LDA run on monoclinic Ag2PbSiSTe3 in Cm, monoclinic finished: formation energy from the elements = -0.12 eV/atom
r2SCAN run on tetragonal In2Ru4Lu3Y3 in I4/mmm, tetragonal finished: formation energy from the elements = -0.52 eV/atom
r²SCAN+rVV10 run on MnPd2O6 in P-31m finished: formation energy from the elements = -0.97 eV/atom
r²SCAN+rVV10 run on cubic Zn4MnZr in F-43m, cubic finished: formation energy from the elements = -0.20 eV/atom